Relaxed structures from a DFT study of interstitial Li at the P core of the Lomer edge dislocation in GaP (F-43m)

They can include metastable forms and reference structures, such as a clean host or a free molecule. Learned potentials proposed many of the starting structures, and made any amorphous part.

The defect in the dipole's cell (Ga280LiP280, charge -2, net moment 1 μB), relaxed in r2SCAN:
561
Lattice="19.1433 -19.3605 -1.9294 19.1434 19.3605 1.9258 0 0 15.4207" pbc="T T T"
Ga 19.186 -17.296 0.006
P 21.2 -15.918 0.003
P 17.393 -15.848 0.012
Ga 19.671 -11.757 0.01
Ga 23.497 -11.808 0.007
Ga 15.903 -11.678 0.005
Ga 12.139 -11.524 0.004
P 25.485 -10.47 0.009
P 21.6 -10.383 0.005
P 10.201 -10.269 0.003
P 14.069 -10.273 0.004
P 17.816 -10.344 0.005
Ga 8.293 -6.426 0.003
Ga 12.114 -6.426 0.002
Ga 15.865 -6.32 0.002
Ga 19.587 -6.226 0.001
Ga 23.459 -6.202 -0.003
Ga 27.425 -6.115 0.017
Ga 31.263 -6.109 0.016
P 10.204 -5.17 0.003
P 6.461 -5.033 0.003
P 13.948 -5.034 0.003
P 17.646 -4.847 0
P 21.456 -4.833 -0.003
P 25.352 -4.776 -0.015
P 33.338 -4.76 -0.017
P 29.347 -4.695 -0.034
Ga 8.998 -1.196 0.003
Ga 11.416 -1.197 0.003
Ga 5.339 -0.793 0.004
Ga 15.074 -0.792 0.002
Ga 1.495 -0.71 0.005
Ga 18.921 -0.713 0.002
Ga 22.799 -0.669 -0.005
Ga 35.904 -0.66 -0.002
Ga 26.691 -0.583 -0.039
Ga 32.005 -0.569 -0.033
P 18.799 -18.645 1.93
Ga 21.406 -14.553 1.929
Ga 17.605 -14.49 1.929
P 23.409 -13.21 1.928
P 19.559 -13.129 1.929
P 15.832 -13.004 1.931
Ga 10.203 -8.978 1.93
Ga 14.062 -8.979 1.93
Ga 17.82 -9.003 1.93
Ga 21.604 -8.992 1.928
Ga 25.485 -9.031 1.934
Ga 29.349 -9.025 1.932
P 8.27 -7.716 1.931
P 12.135 -7.715 1.93
P 15.94 -7.635 1.93
P 19.683 -7.597 1.929
P 23.529 -7.614 1.925
P 27.402 -7.582 1.931
Ga 10.205 -3.889 1.93
Ga 6.577 -3.724 1.93
Ga 13.834 -3.724 1.93
Ga 17.456 -3.488 1.928
Ga 21.277 -3.456 1.923
Ga 25.222 -3.381 1.907
Ga 33.473 -3.372 1.912
Ga 29.341 -3.319 1.872
P 8.45 -2.435 1.93
P 11.96 -2.437 1.93
P 4.924 -2.132 1.93
P 15.487 -2.132 1.928
P 19.27 -2.067 1.927
P 23.129 -2.036 1.921
P 35.567 -2.028 1.923
P 27.134 -1.935 1.897
P 31.559 -1.93 1.902
Ga 7.869 1.832 1.931
Ga 12.546 1.833 1.93
Ga 3.901 2.015 1.933
Ga 16.514 2.015 1.929
Ga 20.37 2.06 1.929
Ga 24.142 2.125 1.931
Ga 34.562 2.135 1.942
Ga 27.701 2.543 1.914
Ga 31.001 2.547 1.915
P 10.209 2.987 1.93
P 6.002 3.331 1.931
P 14.413 3.332 1.93
P 18.357 3.444 1.93
P 22.168 3.502 1.933
P 25.756 3.752 1.928
P 32.943 3.758 1.931
P 29.349 4.098 1.926
Ga 8.273 7.422 1.933
Ga 12.14 7.426 1.932
Ga 16.052 7.563 1.929
Ga 19.889 7.592 1.93
Ga 23.647 7.675 1.929
Ga 27.41 7.832 1.927
P 10.206 8.885 1.931
P 14.061 8.91 1.929
P 17.957 8.975 1.931
P 21.737 9.014 1.93
P 25.48 9.084 1.929
Ga 23.687 13.041 1.929
Ga 19.964 13.136 1.93
Ga 16.089 13.169 1.926
P 18.097 14.533 1.927
P 21.907 14.514 1.929
P 17.398 -15.845 3.849
P 25.481 -10.478 3.849
Ga 27.378 -6.137 3.849
P 25.347 -4.777 3.846
Ga 22.822 -0.677 3.849
Ga 26.775 -0.606 3.829
Ga 31.918 -0.605 3.849
P 24.641 0.784 3.85
Ga 19.189 -17.297 3.853
P 21.2 -15.919 3.855
Ga 19.667 -11.762 3.851
Ga 23.492 -11.814 3.852
Ga 15.904 -11.679 3.856
Ga 12.141 -11.523 3.857
P 21.597 -10.387 3.851
P 10.203 -10.268 3.857
P 14.07 -10.272 3.856
P 17.815 -10.345 3.856
Ga 8.292 -6.425 3.858
Ga 12.115 -6.425 3.857
Ga 15.867 -6.319 3.857
Ga 19.588 -6.226 3.855
Ga 23.45 -6.212 3.851
Ga 31.314 -6.127 3.854
P 10.203 -5.169 3.858
P 6.459 -5.033 3.858
P 13.949 -5.033 3.857
P 17.649 -4.846 3.856
P 21.46 -4.832 3.853
P 33.343 -4.763 3.857
P 29.346 -4.657 3.865
Ga 8.996 -1.196 3.857
Ga 11.416 -1.196 3.857
Ga 5.33 -0.794 3.858
Ga 15.081 -0.793 3.856
Ga 1.476 -0.714 3.859
Ga 18.935 -0.717 3.854
Ga 35.873 -0.671 3.854
P 7.431 0.513 3.857
P 12.98 0.513 3.856
P 3.53 0.666 3.858
P 16.882 0.666 3.855
P 20.756 0.712 3.854
P 34.06 0.795 3.858
P 28.228 1.271 3.853
P 30.472 1.275 3.853
Ga 10.209 4.456 3.857
Ga 6.161 4.715 3.858
Ga 14.254 4.718 3.857
Ga 18.147 4.811 3.856
Ga 21.957 4.857 3.858
Ga 25.66 5.069 3.856
Ga 33.037 5.078 3.856
Ga 29.346 5.338 3.856
P 8.252 5.968 3.857
P 12.164 5.972 3.857
P 16.142 6.162 3.857
P 20.001 6.226 3.858
P 23.722 6.351 3.857
P 27.416 6.553 3.856
P 31.275 6.556 3.857
Ga 14.066 10.337 3.864
Ga 17.948 10.37 3.857
Ga 21.731 10.356 3.857
Ga 25.488 10.379 3.856
P 23.611 11.725 3.857
P 12.15 11.785 3.863
P 16.023 11.755 3.856
P 19.869 11.765 3.858
Ga 18.275 15.91 3.854
Ga 22.096 15.874 3.856
P 20.284 17.297 3.856
P 18.828 -18.635 5.784
Ga 21.411 -14.551 5.779
Ga 17.616 -14.479 5.769
P 23.412 -13.208 5.78
P 19.567 -13.123 5.777
P 15.836 -13.003 5.783
Ga 10.203 -8.979 5.785
Ga 14.061 -8.981 5.784
Ga 17.817 -9.006 5.782
Ga 21.594 -9.002 5.778
Ga 25.469 -9.049 5.77
Ga 29.345 -9.034 5.782
P 8.27 -7.716 5.785
P 12.135 -7.716 5.784
P 15.938 -7.636 5.783
P 19.679 -7.599 5.781
P 23.517 -7.625 5.774
P 27.387 -7.601 5.761
Ga 10.204 -3.889 5.785
Ga 6.577 -3.723 5.785
Ga 13.833 -3.724 5.784
Ga 17.455 -3.488 5.784
Ga 21.273 -3.459 5.783
Ga 25.206 -3.393 5.782
Ga 33.472 -3.373 5.796
Ga 29.327 -3.24 5.793
P 8.45 -2.435 5.785
P 11.96 -2.437 5.784
P 4.923 -2.132 5.787
P 15.486 -2.132 5.784
P 19.269 -2.067 5.783
P 23.126 -2.037 5.781
P 35.566 -2.028 5.789
P 27.125 -1.937 5.777
P 31.563 -1.914 5.82
Ga 7.869 1.831 5.784
Ga 12.547 1.832 5.783
Ga 3.902 2.014 5.784
Ga 16.515 2.014 5.782
Ga 20.372 2.059 5.779
Ga 24.154 2.113 5.776
Ga 34.571 2.143 5.765
Ga 27.702 2.533 5.795
Ga 31.001 2.549 5.788
P 10.209 2.984 5.783
P 6.002 3.329 5.784
P 14.414 3.33 5.783
P 18.359 3.442 5.782
P 22.176 3.494 5.78
P 25.76 3.747 5.785
P 32.945 3.758 5.782
P 29.346 4.094 5.785
Ga 8.272 7.415 5.784
Ga 12.143 7.419 5.785
Ga 16.057 7.556 5.787
Ga 19.889 7.593 5.784
Ga 23.648 7.677 5.783
Ga 27.41 7.835 5.783
P 10.207 8.878 5.784
P 14.066 8.901 5.789
P 17.956 8.977 5.785
P 21.737 9.015 5.783
P 25.48 9.086 5.783
Ga 23.684 13.042 5.784
Ga 19.961 13.137 5.784
Ga 16.097 13.159 5.785
P 18.09 14.535 5.785
P 21.902 14.515 5.785
Ga 19.215 -17.286 7.707
P 21.219 -15.91 7.71
P 17.438 -15.815 7.7
Ga 19.667 -11.764 7.709
Ga 23.493 -11.813 7.706
Ga 15.906 -11.681 7.711
Ga 12.143 -11.526 7.713
P 25.48 -10.475 7.702
P 21.596 -10.388 7.709
P 10.204 -10.271 7.712
P 14.072 -10.274 7.712
P 17.816 -10.345 7.711
Ga 8.293 -6.426 7.712
Ga 12.113 -6.426 7.712
Ga 15.861 -6.322 7.711
Ga 19.575 -6.231 7.709
Ga 23.425 -6.227 7.704
Ga 27.329 -6.183 7.686
Ga 31.304 -6.129 7.73
P 10.203 -5.17 7.712
P 6.46 -5.033 7.712
P 13.946 -5.034 7.711
P 17.639 -4.847 7.711
P 21.441 -4.836 7.711
P 25.309 -4.793 7.707
P 33.345 -4.752 7.738
P 29.276 -4.733 7.659
Ga 8.998 -1.196 7.712
Ga 11.416 -1.197 7.712
Ga 5.341 -0.793 7.713
Ga 15.074 -0.792 7.71
Ga 1.499 -0.71 7.713
Ga 18.92 -0.714 7.709
Ga 22.794 -0.674 7.707
Ga 35.917 -0.661 7.712
Ga 26.712 -0.603 7.708
Ga 32.043 -0.521 7.723
P 7.438 0.515 7.713
P 12.977 0.515 7.712
P 3.545 0.671 7.713
P 16.874 0.668 7.71
P 20.739 0.717 7.708
P 24.612 0.792 7.705
P 34.137 0.845 7.694
P 28.229 1.244 7.724
P 30.483 1.273 7.719
Ga 10.209 4.453 7.71
Ga 6.162 4.714 7.71
Ga 14.255 4.715 7.711
Ga 18.15 4.808 7.71
Ga 21.958 4.856 7.705
Ga 25.659 5.071 7.71
Ga 33.041 5.078 7.71
Ga 29.35 5.342 7.711
P 8.252 5.966 7.71
P 12.165 5.969 7.711
P 16.146 6.156 7.711
P 20.002 6.224 7.709
P 23.721 6.352 7.709
P 27.418 6.553 7.71
P 31.28 6.557 7.709
Ga 14.065 10.341 7.714
Ga 17.949 10.367 7.714
Ga 21.731 10.356 7.71
Ga 25.488 10.379 7.711
P 23.611 11.725 7.71
P 12.137 11.801 7.717
P 16.023 11.755 7.716
P 19.868 11.764 7.711
Ga 18.275 15.909 7.716
Ga 22.096 15.873 7.713
P 20.283 17.297 7.714
P 18.881 -18.622 9.643
Ga 17.618 -14.477 9.643
Ga 21.417 -14.546 9.64
P 23.418 -13.201 9.639
P 19.57 -13.122 9.641
P 15.839 -13.001 9.642
Ga 10.203 -8.98 9.64
Ga 14.061 -8.982 9.64
Ga 17.816 -9.007 9.639
Ga 21.594 -9 9.638
Ga 25.469 -9.046 9.629
Ga 29.334 -9.035 9.632
P 8.271 -7.717 9.64
P 12.135 -7.717 9.64
P 15.937 -7.637 9.639
P 19.676 -7.6 9.638
P 23.515 -7.622 9.639
P 27.377 -7.603 9.628
Ga 10.206 -3.891 9.64
Ga 6.588 -3.726 9.64
Ga 13.825 -3.727 9.639
Ga 17.427 -3.491 9.639
Ga 21.205 -3.463 9.641
Ga 28.906 -3.483 9.627
Ga 25.045 -3.404 9.642
P 8.456 -2.435 9.64
P 11.957 -2.437 9.64
P 4.944 -2.129 9.642
P 15.469 -2.13 9.64
P 19.227 -2.063 9.639
P 23.025 -2.031 9.64
P 26.887 -1.963 9.627
P 35.678 -2.016 9.648
Ga 7.877 1.834 9.639
Ga 12.545 1.833 9.639
Ga 3.917 2.019 9.639
Ga 16.51 2.016 9.638
Ga 20.365 2.063 9.637
Ga 24.136 2.13 9.632
Ga 34.623 2.198 9.602
Ga 27.707 2.542 9.649
P 10.211 2.987 9.64
P 6.011 3.333 9.64
P 14.411 3.332 9.64
P 18.354 3.444 9.639
P 22.164 3.504 9.632
P 25.759 3.749 9.635
P 32.949 3.76 9.639
P 29.355 4.098 9.637
Ga 8.268 7.414 9.636
Ga 12.141 7.418 9.638
Ga 16.057 7.555 9.637
Ga 19.891 7.59 9.637
Ga 23.647 7.676 9.638
Ga 27.41 7.834 9.638
P 10.202 8.875 9.636
P 14.065 8.898 9.636
P 17.958 8.973 9.639
P 21.737 9.014 9.638
P 25.48 9.085 9.638
Ga 23.687 13.04 9.638
Ga 19.965 13.134 9.639
Ga 16.094 13.162 9.647
P 18.098 14.534 9.645
P 21.907 14.514 9.64
Ga 33.617 -3.352 9.677
P 31.969 -1.702 9.725
Ga 31.005 2.545 9.658
Ga 29.864 -1.706 11.156
Ga 31.226 -6.116 11.531
Ga 19.217 -17.285 11.579
P 21.222 -15.909 11.571
P 17.448 -15.805 11.593
Ga 19.668 -11.762 11.571
Ga 23.498 -11.805 11.569
Ga 15.907 -11.68 11.571
Ga 12.142 -11.525 11.567
P 25.485 -10.464 11.569
P 21.597 -10.385 11.569
P 10.203 -10.27 11.567
P 14.072 -10.274 11.568
P 17.817 -10.344 11.569
Ga 8.293 -6.428 11.568
Ga 12.112 -6.427 11.568
Ga 15.859 -6.323 11.568
Ga 19.573 -6.231 11.568
Ga 23.434 -6.213 11.572
Ga 27.364 -6.178 11.572
P 10.203 -5.17 11.568
P 6.462 -5.034 11.568
P 13.944 -5.035 11.568
P 17.635 -4.848 11.567
P 21.435 -4.836 11.567
P 25.311 -4.785 11.572
P 29.251 -4.767 11.598
P 33.34 -4.771 11.57
Ga 9.002 -1.197 11.568
Ga 11.418 -1.199 11.568
Ga 5.358 -0.792 11.57
Ga 15.068 -0.791 11.568
Ga 1.538 -0.707 11.572
Ga 18.909 -0.711 11.568
Ga 22.775 -0.664 11.572
Ga 36.005 -0.655 11.574
Ga 26.659 -0.591 11.586
Ga 32.399 -0.388 11.627
P 7.448 0.518 11.569
P 12.974 0.516 11.568
P 3.569 0.676 11.571
P 16.866 0.671 11.567
P 20.725 0.722 11.567
P 24.58 0.817 11.553
P 34.334 0.967 11.595
P 28.224 1.248 11.561
P 30.509 1.23 11.559
Ga 10.209 4.458 11.568
Ga 6.165 4.718 11.568
Ga 14.253 4.718 11.567
Ga 18.146 4.811 11.567
Ga 21.957 4.857 11.565
Ga 25.658 5.069 11.565
Ga 33.048 5.076 11.57
Ga 29.35 5.341 11.565
P 8.252 5.972 11.568
P 12.163 5.974 11.568
P 16.141 6.162 11.568
P 20 6.225 11.566
P 23.721 6.352 11.565
P 27.417 6.552 11.565
P 31.283 6.554 11.566
Ga 14.066 10.333 11.561
Ga 17.95 10.366 11.568
Ga 21.732 10.355 11.566
Ga 25.488 10.378 11.566
P 16.024 11.748 11.57
P 23.612 11.724 11.566
P 12.139 11.77 11.56
P 19.87 11.763 11.567
Ga 18.348 15.909 11.573
Ga 22.127 15.871 11.568
P 20.333 17.304 11.571
P 31.765 -1.797 13.412
P 18.822 -18.636 13.497
Ga 17.622 -14.472 13.521
Ga 21.416 -14.546 13.501
P 23.417 -13.201 13.497
P 19.572 -13.117 13.506
P 15.836 -13.002 13.5
Ga 10.203 -8.98 13.495
Ga 14.061 -8.982 13.496
Ga 17.817 -9.005 13.498
Ga 21.598 -8.996 13.497
Ga 25.48 -9.036 13.507
Ga 29.342 -9.017 13.495
P 8.27 -7.717 13.496
P 12.135 -7.717 13.496
P 15.937 -7.637 13.496
P 19.678 -7.599 13.496
P 23.52 -7.621 13.498
P 27.386 -7.594 13.517
Ga 10.206 -3.89 13.495
Ga 6.585 -3.726 13.496
Ga 13.829 -3.726 13.496
Ga 17.438 -3.489 13.494
Ga 21.237 -3.453 13.492
Ga 25.166 -3.341 13.487
Ga 33.54 -3.333 13.478
Li 29.299 -3.109 13.507
P 8.455 -2.435 13.496
P 11.959 -2.437 13.497
P 4.939 -2.13 13.496
P 15.475 -2.13 13.495
P 19.243 -2.063 13.494
P 23.069 -2.032 13.49
P 35.641 -2.02 13.487
P 27 -1.887 13.486
Ga 7.878 1.835 13.498
Ga 12.544 1.835 13.496
Ga 3.919 2.02 13.501
Ga 16.509 2.017 13.496
Ga 20.362 2.065 13.496
Ga 24.136 2.128 13.493
Ga 27.704 2.538 13.486
Ga 31.005 2.539 13.479
P 10.211 2.99 13.497
P 6.013 3.335 13.498
P 14.41 3.334 13.496
P 18.351 3.446 13.496
P 22.164 3.505 13.495
P 25.758 3.749 13.492
P 32.949 3.759 13.499
P 29.355 4.093 13.488
Ga 8.27 7.423 13.496
Ga 12.138 7.426 13.495
Ga 16.052 7.561 13.496
Ga 19.889 7.591 13.495
Ga 23.646 7.676 13.493
Ga 27.409 7.833 13.493
P 10.201 8.884 13.497
P 14.06 8.908 13.497
P 17.957 8.975 13.496
P 21.736 9.015 13.494
P 25.48 9.085 13.494
Ga 23.689 13.039 13.495
Ga 19.968 13.133 13.497
Ga 16.089 13.161 13.499
P 18.104 14.531 13.496
P 21.911 14.513 13.495
Ga 34.639 2.213 13.562
P 7.437 0.515 15.423
P 12.977 0.515 15.423
P 3.543 0.67 15.425
P 16.873 0.669 15.422
P 20.738 0.718 15.422
P 24.598 0.814 15.43
P 34.115 0.834 15.437
P 28.224 1.256 15.415
P 30.477 1.264 15.414
Ga 10.209 4.46 15.425
Ga 6.165 4.719 15.426
Ga 14.252 4.72 15.424
Ga 18.146 4.812 15.424
Ga 21.956 4.857 15.423
Ga 25.656 5.07 15.419
Ga 33.04 5.079 15.424
Ga 29.349 5.338 15.416
P 8.253 5.974 15.425
P 12.163 5.976 15.424
P 16.141 6.163 15.424
P 20 6.226 15.424
P 23.72 6.353 15.421
P 27.417 6.551 15.42
P 31.278 6.557 15.422
Ga 14.048 10.355 15.422
Ga 17.947 10.368 15.424
Ga 21.732 10.354 15.423
Ga 25.488 10.377 15.422
P 23.612 11.724 15.423
P 12.129 11.809 15.419
P 16.022 11.751 15.425
P 19.869 11.763 15.424
Ga 18.323 15.911 15.421
Ga 22.119 15.872 15.423
P 20.319 17.302 15.422
